First-principles data

According to HSE06 on r²SCAN+rVV10 geometries, wurtzite GaN with 25% Ca and 12.5% Nb on the cation sublattice (fully relaxed, one Ga30Ca12Nb6N48 SQS, lowest unconstrained polarization switching pathway found for 48 f.u.) (remark: not checked against measurements) has a switching barrier E_b of 47.2 meV per formula unit.

According to PBEsol, polar o-HfO2 with 12.5% of the cations replaced by Sc and 3.12% of the O sites left vacant as compensation (uniform switching through the tetragonal structure, (111) film, ε_biax = -2%, one quasirandom Hf28Sc4O62 cell) (remark: not checked against measurements; includes an atom's hop to another site; the tetragonal structure is distorted) has a switching barrier E_b of 51.3 meV per formula unit, a relative energy of the reversed state (initial state = 0, dopants not redistributed) of 17.1 meV per formula unit and a spontaneous polarisation along c, taken as half the switched charge of 52.6 μC/cm2.

According to HSE06 on r²SCAN+rVV10 geometries, HfO2 (polar orthorhombic, No. 29) doped with Sc and P on 3.12% and 3.12% of the cation sites respectively (zero stress, single Hf30ScPO64 SQS, homogeneous polarization switching via the tetragonal phase) (remark: not checked against measurements; the tetragonal structure is distorted) has a switching barrier E_b of 53.3 meV per formula unit.

According to PBEsol, polar orthorhombic (Pca21) HfO2 with S on 1.56% of the anion sites (stress-free, Hf32O63S cell, uniform polarization reversal with oxygen crossing the cation planes, through Pbcm) (remark: not checked against measurements) has a switching barrier E_b of 150.2 meV per formula unit, a relative energy of the reversed state (initial state = 0, dopants not redistributed) of 0.1 meV per formula unit and a spontaneous polarisation along c, taken as half the switched charge of 65.0 μC/cm2.